PBEsol run on Hf₄GeC₃ [Pm3̄m] finished: volume = 14.0 Å³ per atom
PBEsol run on KGaBr3 [C2/m], on the lattice of RbGaBr3 finished: relative permittivity εr (electronic contribution, averaged over directions) = 3.041, isotropically averaged refractive index n(λ → ∞) = 1.744
PET-OMat-S (machine-learned potential) run on Ta₄CoCuAl₄ [Amm2] finished: frequency of the lowest Γ-point optical mode (negative values denote imaginary frequencies) = 81.81 cm^-1
PBEsol run on Zn4SeSPo2 [I-4] finished: calculated minimum vertical band gap = 0.396 eV
PBEsol run on RuPd₃ [Pm3̄m] finished: formation energy from the elements = 0.20 eV/atom
r2SCAN run on Na₃Li₃TePo₂ [Imm2], uniaxially strained by +2.25% along [001], zero transverse strain (remark: without LO-TO splitting) finished: maximum zone-center phonon frequency (no LO-TO splitting) = 251 cm^-1
PBEsol run on MgCu₂Sn [P4/mmm] finished: B0 = 90 GPa
PBEsol0 run on Si₂SSe₃ [C2] finished: calculated minimum vertical band gap = 4.085 eV
rVV10 run on Zn2SnSe4 [I-4] finished: directionally averaged hole effective mass (harmonic mean) = 0.178 m_0
r2SCAN+D3(BJ) run on TeOBr₂ [Pca2₁] (remark: doubtful: it relaxed to a cell whose proportions differ from the given one's by over 8%) finished: calculated band gap Eg = 2.56 eV
LDA run on T′-lanthanum copper oxide, +1% (110) biaxial strain finished: electronic density of states near the Fermi level (within about 0.2 eV) = 0.159 states/eV per atom, energy relative to the unstrained structure = 2.535 meV per atom, mean biaxial stress (tension positive) = 2.919 GPa
HSE06 run on Sc₂TiZn₃ [Cmmm] finished: calculated band gap Eg = 0.00 eV
r2SCAN run on BSi₂As [I4̄2d] finished: volume = 16.2 Å³ per atom
r2SCAN run on CsSrH₂F [P4/mmm], in the CsCaH₂F lattice finished: calculated band gap Eg = 2.90 eV
r2SCAN run on Mg₂SnSiP₄ [I4̄] finished: frequency of the lowest Γ-point optical mode (negative values denote imaginary frequencies) = 110.4 cm^-1, average lattice thermal conductivity at 300 K = 16.78 W m⁻¹ K⁻¹, lattice thermal conductivity perpendicular to the c axis at 300 K = 16.89 W m⁻¹ K⁻¹, c-axis κ_lat at 300 K = 16.56 W m⁻¹ K⁻¹, mean κ_lat of the monoisotopic crystal at T = 300 K = 17.58 W m⁻¹ K⁻¹
PBEsol run on Cd₂Zn₃S₂Te₃ [R3m], +2.4% biaxial strain parallel to (0001), zero out-of-plane strain finished: frequency of the lowest Γ-point optical mode (negative values denote imaginary frequencies) = 26.04 cm^-1
vdW-DF2 run on Ga₄As₂BiP [I4̄] finished: volume = 27.5 Å³ per atom
r2SCAN+rVV10 run on Ir₇In [Fm3̄m] finished: electronic density of states near the Fermi level (within about 0.2 eV) = 0.687 states/eV per atom
PBEsol run on ScInS2 [R-3m] finished: elastic stiffness constant C33 = 111.8 GPa, elastic stiffness constant C44 = 28.60 GPa, Poisson's ratio (Voigt–Reuss–Hill average) = 0.257, longitudinal sound speed in the polycrystalline material = 4.738 km/s, isotropic aggregate VS = 2.711 km/s, Debye characteristic temperature from elastic data = 322.2 K
r2SCAN run on AgPbBi [C2/m] finished: volume = 28.7 Å³ per atom
optB86b-vdW run on Ga2Al2N3Sb [Cmm2] finished: electronic density of states near the Fermi level (within about 0.2 eV) = 0.325 states/eV per atom
HSE06 run on Zr₃PtS₃Se₅ [P3m1] finished: electron effective mass = 0.61 m_0
PET-MAD-S 1.6 (machine-learned potential) run on Pb₃SeTe₂ [P3̄m1] finished: volume = 33.3 Å³ per atom
r2SCAN run on FeSi-type RuGe, uniaxially strained by +2% along [111], zero transverse strain finished: mean nearest-neighbour distance = 2.458 Å, shortest center-to-vertex distance in the Ru coordination polyhedron = 2.452 Å, distance from ruthenium to the furthest atom in its first coordination sphere = 3.027 Å